Simulation summary

calcium titanium manganese oxide (Ca2Ti2MnO8) [No. 12], (110) face, 5.2 Å thick film
functional: r2SCAN meta-GGA
largest atomic spin magnetic moment: 2.501 μ_B

rock-salt TiC(110), 7.7 Å thick film
functional: MEAM (force field)
E_surf: 3.86 J/m^2
expt.: TiC (Fm-3m): mean surface energy = 1.19 J/m² (polycrystal)

ordered Cs0.25Rb0.75 [No. 225], K_{Cs}, 1/8 substitution
functional: DFT (PBEsol)
a: 11.29 Å
mean distance between the dopant and its 8 nearest neighbours: 4.746 Å
per-atom volume change ΔV/V0: -1.106 %

TaC, (110) film, about 10 Å thick, with Zr for the outermost Ta
functional: DFT (PBE)
avg. NN distance rNN: 2.199 Å
thickness d from the bottommost to the topmost atom: 7.902 Å
distance from a substituted site to the nearest host atom in the film: 2.212 Å

Co-Pd-Ni compound CoPd2Ni2 [No. 107]
functional: DFT (PBEsol)
magnetization M: 0.75 μ_B/atom

TiNbCN [P4/mmm], (110) surface, 8.7 Å film
functional: DFT (PBE)
vacuum work function: 3.29 eV

VTaC2 [R-3m], (11-20) surface, 9.2 Å film
functional: DFT (PBEsol)
electronic DOS in a window of about ±0.2 eV centered on the Fermi energy: 0.487 states/eV per atom

TiMo2SiC4 [P3m1], Ta substituting for Mo (site 4 of 4), 8.33% Ta
functional: DFT (PBEsol)
electronic DOS in a window of about ±0.4 eV centered on the Fermi energy: 0.483 states/eV per atom

tin lead telluride (Sn2PbTe3) [No. 12]
functional: r2SCAN meta-GGA
average volume per atom: 33.2 Å^3/atom

ordered Mg0.25Zn0.75O(010) [No. 38], 3.9 Å thick film
functional: DFT (PBEsol)
vacuum work function: 5.63 eV

SnZrLaKO6 [No. 139]
functional: DFT (PBE)
VRH shear modulus G: 82.91 GPa
Young's modulus (Voigt–Reuss–Hill average): 210.3 GPa
highest phonon frequency at q = 0 for the cell used in the calculation: 785.2 cm⁻¹

NbSiC2 [No. 156]
functional: r2SCAN meta-GGA
electronic DOS in a window of about ±0.4 eV centered on the Fermi energy: 0.309 states/eV per atom